{"formula": "fluorinated α-Al2O3(0001) with 10.2×10¹⁴ F/cm²", "case": "reaction AlCl* + F* + SiCl4(g) → AlCl2* + SiFCl3(g) at a top Al atom (originally bonded to 3 F and 3 O), in a rebuilt form of the surface, 1.37 nm² cell", "xc": "rev-vdW-DF2//r2SCAN+rVV10", "remark": "not checked against measurements; a state may be metastable; the starting site has a lower form; the surface has many rebuilt forms, and lower ones may exist", "ΔE_rxn for the ligand-uptake step [eV]": -0.07}